Calculated properties

orthorhombic Hf₂Zr₂CN₃ (space group No. 47)
functional: PET-MAD-S 1.6 (machine-learned potential)
bulk elastic modulus: 214 GPa

PtPd2Ga (space group P4/mmm)
functional: DFT (r2SCAN)
E_f: -0.46 eV per atom